Computed values

## orthorhombic CsCdZnF₆ [Imma, No. 74]
HSE results
calculated energy gap for one spin direction: 6.62 eV

## monoclinic Ca₃Ni₄Al₇ [C2/m, No. 12]
r²SCAN results
CIE L*: 82
CIELAB red-green coordinate a*: 0.00
b*: 3
chroma C*: 3

## orthorhombic TiVP [Pnma, No. 62]
r²SCAN results
modulus of the vanadium nuclear quadrupole coupling e²Qq/h: 3.72 MHz
highest NQR transition frequency for V: 0.797 MHz
EFG tensor eigenvalue V_zz for P: 1.77 ×10²¹ V/m²
asymmetry parameter of the electric field gradient at P: 0.16

## orthorhombic Rb₂RhS₂ [Immm, No. 71]
r2SCAN+rVV10 results
electron effective mass m_n* (density of states): 2.7 m0
effective density of states in the conduction band at 300 K: 1.1e+20 cm^-3
splitting between the lowest CB and the next like-spin CB: 0.11 eV
hole eff. mass: 2.3 m0
valence-band density-of-states effective mass: 7.5 m0
effective density of states in the valence band at 300 K: 5.2e+20 cm^-3

## monoclinic Y₃Zn₂Al₄ [C2/m, No. 12]
r²SCAN results
interband ε_2 averaged over 800–2500 nm: 25

## rhombohedral Hf₃ZrCo₄ [R-3m, No. 166]
r²SCAN results
single-crystal elastic constant C11: 253 GPa
single-crystal elastic constant C12: 92.4 GPa
single-crystal elastic constant C13: 95.2 GPa
single-crystal elastic constant C33: 250 GPa
single-crystal elastic constant C44: 82.5 GPa
single-crystal elastic constant C14: 3.2 GPa

## rhombohedral Cs₃Cu₃P₂ [R-3m, No. 166]
r2SCAN + spin-orbit coupling results
valence-band spin splitting: 0.00 meV
spin-splitting parameter α of the valence band: 0.00 eV Å
spin-orbit-induced spin splitting in the conduction band: 0.00 meV
SOC-induced spin-splitting parameter α (conduction band): 0.00 eV Å

## Ac3Al2RhO9 [P-3m1]
r2SCAN shifted to the HSE06 gap results
n_o(589 nm): 2.12
refractive index n_c at 589 nm: 2.13

## monoclinic SrMgP₂O₇ [P2₁/c, No. 14]
r²SCAN results
electron effective mass m_n* (density of states): 0.49 m0
effective density of states in the conduction band at 300 K: 8.7e+18 cm^-3
gap to the next-higher conduction band: 0.90 eV
hole eff. mass: 9.1 m0
valence-band density-of-states effective mass: 12 m0
effective density of states in the valence band at 300 K: 9.9e+20 cm^-3

## orthorhombic CrPd₃Au₄ [Immm, No. 71]
r²SCAN results
density of states at the Fermi level with spin-orbit coupling: 0.44 per eV per atom

## Cs2PaBr2Cl4 [C2/m]
r2SCAN+rVV10 results
effective mass of electrons: 10.00 m0

## Sr3AgFe2O8 [Pmm2]
r2SCAN+U results
Drude plasma frequency: 2.08 eV
√⟨v_F²⟩: 4.36 ×10⁵ m/s
product of electrical resistivity ρ and carrier mean free path λ: 52.2 ×10⁻¹⁶ Ω m²
ħω_p,min: 1.36 eV
largest principal value of ω_p: 2.69 eV
best-axis ρλ: 31.6 ×10⁻¹⁶ Ω m²